HISS predicts that an O vacancy with added F near the interface of orthorhombic Hf0.5Zr0.5O2(100) on amorphous Al2O3 (0.0 Å into the amorphous Al2O3 from interface 1) (remark: one site in one model; the glass itself may hold the carrier; the same calculation in HSE06 missed its lab check) has a transition level above valence band of orthorhombic Hf0.5Zr0.5O2 (+1/-1) of 6.01 eV.
TASK predicts that an interface-adjacent O vacancy for o-Hf0.5Zr0.5O2(100) on a-SiO2 (in the amorphous SiO2, 1.9 Å away from interface 1) (remark: one site in one model; a metastable level in HSE06; the same calculation in HSE06 missed its lab check) has a transition level above valence band of orthorhombic Hf0.5Zr0.5O2 (+1/0) of 0.24 eV.